Calculated properties

We ran HSE06 hybrid DFT on Tc substituting for Mg in B1 magnesia (charge +1, spin 1, about D4h symmetry, nucleus: Tc with 6 O at 2.05 to 2.12 Å, part of the defect and with the most spin) (remark: not checked against measurements) and found that its ⁹⁹Tc quadrupole coupling χ = eQV_zz/h is -42.4 MHz and its electric field gradient asymmetry parameter is 0.00.
When Tc on Ge's site in rutile GeO2 (P42/mnm) (charge -1, spin 1, about D2h symmetry, nucleus: Tc with 6 O at 2.00 to 2.01 Å, part of the defect and with the most spin) is calculated with HSE06 hybrid DFT (remark: not checked against measurements), the ⁹⁹Tc quadrupole coupling χ = eQV_zz/h is -52.4 MHz and the electric field gradient asymmetry parameter is 0.08.